First-principles data

Q: What does PBE0-D3(BJ)//ωB97X-D3(BJ) give for an oxidative-addition intermediate for MoI4(g) + N2H4(g) → Mo(NH2)2I4(g) (triplet state, old and new bonds both present) (remark: not checked against measurements)?
A: The enthalpy change from the free reactants at 298 K is -105.6 kJ mol⁻¹.

Task: estimate the ωB97M-V//r2SCAN+rVV10 result for acetic acid adsorbed on Ge(100)-(2×1), with one SH and one H on each dimer, and every SH on the same side of the row (associative (non-dissociative) adsorption at 0.78 nm⁻²) (remark: not checked against measurements).
Answer: E_ad (negative values indicate attraction to the surface) -0.62 eV

Q: What does r2SCAN+rVV10 on r2SCAN geometries give for the recoil ejection of Br from the surface of clean amorphous InGaZnO4 after addition of HBr at 1.7 nm⁻² (1.16 nm² slab at 0 K, Br launched along the outward normal from 0.52 Å below the top atom, 1 bond to substrate Ga) (remark: not checked against measurements; a learned potential made the glass)?
A: The single-point removal energy of neutral Br with no geometry optimization is 4.08 eV.

Task: estimate the r2SCAN on HSE06 geometries result for Ca on Zr's site next to a vacancy of O in monoclinic ZrO2 (space group P21/c) (charge +1, spin 1/2, on the O site with 3 Zr at a mean 2.09 Å, about C1 symmetry, nucleus: O with 2 Zr at 2.15 to 2.25 Å and 1 Ca at 2.27 Å, with the most spin) (remark: this charge is never the stable one).
Answer: ¹⁷O NQCC -13.1 MHz and net spin within the atom's Voronoi cell 0.749 electrons